Simulation summary

With binary-encounter-Bethe (BEB) theory on G0W0 levels//ωB97X-D3(BJ), we obtain for gaseous ZrOCl2 (name: dichlorooxozirconium) (remark: not checked against measurements) a σ_ion (total, electron impact, 12 eV) of 0.0584 Å², a σ_ion (total, electron impact, 15 eV) of 1.79 Å², a σ_ion (total, electron impact, 20 eV) of 4.87 Å², a σ_ion (total, electron impact, 30 eV) of 8.75 Å², a σ_ion (total, electron impact, 50 eV) of 11.9 Å² and a σ_ion (total, electron impact, 70 eV) of 12.6 Å².
Calculations on gaseous CF3CH=CHF (name: (E)-1,3,3,3-tetrafluoropropene) with binary-encounter-Bethe (BEB) theory on G0W0 levels//ωB97X-D3(BJ) (remark: not checked against measurements) yield a σ_ion (total, electron impact, 12 eV) of 0.0517 Å², a σ_ion (total, electron impact, 15 eV) of 0.313 Å², a σ_ion (total, electron impact, 20 eV) of 1.55 Å², a σ_ion (total, electron impact, 30 eV) of 4.64 Å², a σ_ion (total, electron impact, 50 eV) of 8.08 Å² and a σ_ion (total, electron impact, 70 eV) of 9.49 Å².
With binary-encounter-Bethe (BEB) theory on Hartree-Fock orbitals with an ωB97M-V threshold, we obtain for gaseous GaCl(OH)2 (name: chlorodihydroxogallium) (remark: not checked against measurements) a σ_ion (total, electron impact, 12 eV) of 0.00454 Å².
Calculations on gaseous LaCl3(CO) (name: carbonyltrichlorolanthanum) with binary-encounter-Bethe (BEB) theory on G0W0 levels//ωB97X-D3(BJ) (remark: not checked against measurements) yield a σ_ion (total, electron impact, 12 eV) of 0.446 Å², a σ_ion (total, electron impact, 15 eV) of 3.45 Å², a σ_ion (total, electron impact, 20 eV) of 7.71 Å², a σ_ion (total, electron impact, 30 eV) of 13.4 Å², a σ_ion (total, electron impact, 50 eV) of 17.9 Å² and a σ_ion (total, electron impact, 70 eV) of 18.7 Å².
With binary-encounter-Bethe (BEB) theory on G0W0 levels//ωB97X-D3(BJ), we obtain for gaseous IF4 (name: iodine tetrafluoride) (remark: not checked against measurements) a σ_ion (total, electron impact, 12 eV) of 0.0103 Å², a σ_ion (total, electron impact, 15 eV) of 0.174 Å², a σ_ion (total, electron impact, 20 eV) of 1.46 Å², a σ_ion (total, electron impact, 30 eV) of 4.17 Å², a σ_ion (total, electron impact, 50 eV) of 7.08 Å² and a σ_ion (total, electron impact, 70 eV) of 8.28 Å².
Calculations on gaseous AsCl3 (name: arsenic trichloride) with binary-encounter-Bethe (BEB) theory on G0W0 levels//ωB97X-D3(BJ) (remark: not checked against measurements) yield a σ_ion (total, electron impact, 12 eV) of 0.175 Å², a σ_ion (total, electron impact, 15 eV) of 1.96 Å², a σ_ion (total, electron impact, 20 eV) of 5.47 Å², a σ_ion (total, electron impact, 30 eV) of 10.0 Å², a σ_ion (total, electron impact, 50 eV) of 13.4 Å² and a σ_ion (total, electron impact, 70 eV) of 13.8 Å².
With binary-encounter-Bethe (BEB) theory on G0W0 levels//ωB97X-D3(BJ), we obtain for gaseous Al(iBu)Cl2 (name: dichloro(isobutyl)aluminium) (remark: not checked against measurements) a σ_ion (total, electron impact, 12 eV) of 0.212 Å², a σ_ion (total, electron impact, 15 eV) of 2.56 Å², a σ_ion (total, electron impact, 20 eV) of 7.69 Å², a σ_ion (total, electron impact, 30 eV) of 14.7 Å², a σ_ion (total, electron impact, 50 eV) of 20.2 Å² and a σ_ion (total, electron impact, 70 eV) of 21.0 Å².
With binary-encounter-Bethe (BEB) theory on G0W0 levels//ωB97X-D3(BJ), we obtain for gaseous AlMeBr2 (name: dibromo(methyl)aluminium) (remark: not checked against measurements) a σ_ion (total, electron impact, 12 eV) of 0.495 Å², a σ_ion (total, electron impact, 15 eV) of 2.76 Å², a σ_ion (total, electron impact, 20 eV) of 6.63 Å², a σ_ion (total, electron impact, 30 eV) of 11.3 Å², a σ_ion (total, electron impact, 50 eV) of 14.3 Å² and a σ_ion (total, electron impact, 70 eV) of 14.4 Å².